At the PET-OMAD-S (machine-learned potential) level, Li2SrGeSe2S2 (Fmm2, no. 42) shows an arithmetic mean of the Voigt and Reuss shear moduli of 20.36 GPa, a Hill-averaged Young's modulus of 51.68 GPa, a Poisson's ratio from the Hill-averaged bulk and shear moduli of 0.269, a polycrystalline longitudinal sound velocity of 4.133 km/s, a vt (polycrystal) of 2.322 km/s and an elastic-constant Debye temperature TD of 275.5 K.

According to r²SCAN+D3(BJ), the potassium aluminum niobium oxide KAl2NbO6 (C2/m, no. 12) has a mean clamped-ion dielectric constant of 3.526 and a directionally averaged long-wavelength refractive index of 1.878.

At the r²SCAN level, the zirconium platinum aluminum antimonide Zr2Pt2AlSb (I-42d, no. 122) shows an E_form of -1.18 eV/atom.

According to r²SCAN, the silver zinc gallium telluride AgZn2GaTe4 (I-42m, no. 121) has an E_form of -0.45 eV/atom.